First-principles data

Q: What does one-shot HSE06 on r2SCAN+rVV10 orbitals and geometries give for a slab model of the monoclinic Hf0.5Zr0.5O2 (011) surface (P21/c, free-standing, 8 cation layers) (alternating Hf and Zr planes, 3 HCl adsorbed per 38 Å² cell on each surface) (remark: not checked against measurements; some molecules are loosely bound and turn easily; sensitive to the arrangement of H; the k-mesh can miss a band edge)?
A: The ionization energy (IE) on the side with the higher vacuum energy is 8.61 eV, the ionisation energy on the lower-vacuum-level side is 7.83 eV, the χ (face with higher E_vac) is 3.97 eV, the EA (lower-vacuum-level face) is 3.19 eV and the calculated band gap (counting any surface states) is 4.64 eV.

Q: What does one-shot HSE06 on r2SCAN+rVV10 orbitals and geometries give for a slab model of the monoclinic HfO2 (-111) surface (P21/c, free-standing, 6 cation layers) (2 H2O on each face, 2 Al_Hf + 1 V_O per 44 Å² cell, dopants mid-film) (remark: not checked against measurements; sensitive to the arrangement of H; the k-mesh can miss a band edge)?
A: The ionization energy (IE) on the side with the higher vacuum energy is 7.21 eV, the ionisation energy on the lower-vacuum-level side is 7.17 eV, the χ (face with higher E_vac) is 1.49 eV, the EA (lower-vacuum-level face) is 1.45 eV and the calculated band gap (counting any surface states) is 5.72 eV.

Task: estimate the r2SCAN+rVV10 result for a free-standing (111) film of 5 cation layers cut from monoclinic (P21/c) HfO2 (with 3 HCl taken up on each face per 49 Å² cell) (remark: the same calculation in HSE06 missed its lab check; sensitive to the arrangement of H; the k-mesh can miss a band edge).
Answer: bulk-referenced ionization potential (average of the two surfaces) 9.06 eV

Q: What does r2SCAN+rVV10 give for a substrate-free ZrO2 film with a thickness of 8 cation layers, cut parallel to the (101) plane of the polar Pca21 crystal (c-axis polarization, 1 HF added to each side of the slab, in-plane cell area 37 Å²) (remark: the same calculation in HSE06 missed its lab check; it may have no barrier to the lower form; sensitive to the arrangement of H; only metastable; the k-mesh can miss a band edge)?
A: The IP (bulk VBM, P⁺ surface) is 6.74 eV and the ionisation energy from the bulk band edge (polarisation's negative face) is 8.69 eV.